Simulation summary

| formula | space group | system | theory | remark | result |
|---|---|---|---|---|---|
| ordered Ca$_{2}$NCl$_{0.5}$I$_{0.5}$ | P$\bar{6}$m2 | under uniaxial strain of -1% in the [11$\bar{2}$0] direction | r2SCAN | - | strain energy 0.761 meV atom⁻¹; σ$_{uniaxial}$ (tensile > 0) -1.179 GPa |
| SiO$_{2}$ | I$\bar{4}$2d | +3% strain along [110], no Poisson relaxation | BKS (force field) | doubtful | strain energy 9.848 meV atom⁻¹; σ$_{uniaxial}$ (tensile > 0) 6.155 GPa |
| wurtzite GaP | P6$_{3}$mc | +1.5% biaxial strain parallel to (10$\bar{1}$0), zero out-of-plane strain | r2SCAN | - | strain energy 6.031 meV atom⁻¹; half-trace of the in-plane stress tensor (compression negative) 3.075 GPa |
| MgSiO$_{3}$ post-perovskite | Cmcm | +3.38% [010]/[100] shear strain | r2SCAN+D3(BJ)-ATM | - | strain energy 2.496 meV atom⁻¹; tangential stress 2.915 GPa |
| SrPbTeO6 | P312 | +4.5% shear strain between [0001] and [11-20] | r2SCAN | - | strain energy 3.477 meV atom⁻¹; tangential stress 1.577 GPa |
| indium gallium aluminum antimonide InGa$_{2}$Al$_{3}$Sb$_{6}$ | P3m1 | -2% (11$\bar{2}$0) biaxial strain | LDA | - | strain energy 8.354 meV atom⁻¹; half-trace of the in-plane stress tensor (compression negative) -2.329 GPa |
| Au | Fm-3m | +3% uniaxial strain along [110] | vdW-DF3-opt2 | doubtful | strain energy 3.290 meV atom⁻¹ |
| ordered Mg$_{0.75}$Zn$_{0.25}$O | Pmmm | -2.4% (001) biaxial strain | rigid-ion Morse (force field) | - | strain energy 12.40 meV atom⁻¹; half-trace of the in-plane stress tensor (compression negative) -9.084 GPa |
| HfZrS2Te2 | P-3m1 | +1.5% biaxial strain in the (0001) plane, other dimensions held | LDA | doubtful | strain energy 3.020 meV atom⁻¹ |
| cesium rubidium magnesium bromide CsRb$_{2}$MgBr$_{5}$ | Immm | -1.5% (100) biaxial strain | mBEEF | - | strain energy 2.369 meV atom⁻¹; half-trace of the in-plane stress tensor (compression negative) -0.593 GPa |
| ordered In$_{0.75}$Ga$_{0.25}$Se$_{0.75}$S$_{0.25}$ | Cm | under uniaxial strain of +1% in the [001] direction | r2SCAN+D3(BJ) | - | strain energy 0.587 meV atom⁻¹; σ$_{uniaxial}$ (tensile > 0) 0.687 GPa |
| Sc$_{2}$Ru$_{2}$Al intermetallic | Immm | +1.6% (001) biaxial strain | PET-OMat-S (machine-learned potential) | - | strain energy 6.970 meV atom⁻¹; half-trace of the in-plane stress tensor (compression negative) 3.798 GPa |